r2SCAN+rVV10 with HSE06 band edges gives cubic Ca3SnO(110) covered by orthorhombic LaRh(010) (remark: this method failed a lab check: a barrier's change between two metals on one substrate) an n-SBH of 0.52 eV and a p-SBH of -0.28 eV.

r2SCAN+rVV10 predicts that a bilayer with PtSe2 on top of MoS2 has a binding energy E_b of 16.01 meV/Å^2, an interfacial distance of 3.453 Å and an interfacial dipole shift of -0.032 eV.

r2SCAN meta-GGA predicts that Cu in an interstitial site at the interface between NiGe(001) and the Ge(001) substrate (1.03×10¹⁴/cm²) (remark: another sort of site lies lower; the contact is strongly strained; an idealized interface; this method failed its lab check) has an energy difference ΔE for Ge-site substitution in bulk-like Ge, measured from the main interface site of 1.72 eV, an energy of an interstitial in bulk Ge relative to the main interface site of 1.93 eV, an energy at an interstitial site in the interface with respect to the main interfacial site of 0.00 eV, an impurity energy on the nickel sublattice in the fifth atomic plane of NiGe, referenced to the principal interfacial site of -0.03 eV, an energy difference, bulk interstitial in NiGe minus principal interface site of 1.10 eV and an energy for Ni-site substitution in the NiGe interior with respect to the main interfacial site of 0.31 eV.

r2SCAN+rVV10 with HSE06 band edges predicts that orthorhombic ScAlN2(010) [wurtzite (10-10)] on top of cubic TiNiSn(110) has a valence band discontinuity ΔE_v (positive if higher in the film) of -2.02 eV and a conduction band discontinuity ΔE_c (positive if higher in the film) of 1.59 eV.